DFT results

Within DFT (r2SCAN), PbMgSSe in No. 12 is found to have a calculated smallest direct gap of 2.290 eV.